First-principles data

[DFT-LDA] MnPBr [#29] (remark: not the ground state): magnetic moment per atom = 0.33 μ_B/atom
[PET-MAD-S 1.6 (machine-learned potential)] HfTaC₂ [#123]: heat of formation = -0.93 eV atom⁻¹
[DFT (PBE)] BaSrBiCl [#123], (110)-oriented surface, 13.2 Å thick: E_vac − E_CBM = 2.95 eV
[DFT-LDA] AlGaAsSb [#6], neutral Al vacancy (next to 3 As and 1 Sb), cell size N_atoms = 32: average outward displacement of the defect's nearest neighbors = -0.227 Å, maximum displacement of a host atom from its unrelaxed position = 0.569 Å
[HSE06@PBE] 6H-ZnS [P63mc]: calculated minimum direct band gap = 3.191 eV; vs experiment: band gap = 3.84 eV (6H)
[r²SCAN+D3(BJ)] Al₂SeS [#187], neutral Al antisite on the Se site, cell size N_atoms = 32 (remark: doubtful): total spin magnetic moment of the cell = 1 μB
[BLYP] Sn3SiGe4 [P-43m], Sb substituting for Si, 1 in 4 (remark: doubtful): average DOS within approximately ±0.4 eV of the Fermi level = 0.132 states/eV per atom
[PBE0@PBE] 3C-SiC, (110)-oriented surface, H-passivated thin film, t = 4.6 Å: E_vac − E_CBM = 1.87 eV
[PET-MAD-S 1.6 (machine-learned potential)] Pd₈GeSi₇ [#6]: volume = 14.9 Å^3/atom
[PBE0@PBE] high-temperature BaGeO₃ (remark: doubtful: the k-mesh, or the interpolation on it, may be too coarse): calculated minimum direct band gap = 6.289 eV
[MACE-MPA-0 (machine-learned potential)] ZrTi₂VC₂N₂ [#10]: Voigt–Reuss–Hill shear modulus = 159.8 GPa, E_VRH = 399.8 GPa, ω_max(Γ) of the simulation cell = 692.8 cm-1, E_mix (ref. Ti₃VC₂N₂ and Zr₃VC₂N₂, both R-3m) = 41.72 meV/atom
[DFT (PBEsol)] LaH₂, slab model of the (111) surface, t ≈ 10 Å, outermost H atoms replaced with Br: average DOS within approximately ±0.2 eV of the Fermi level = 0.292 states/eV per atom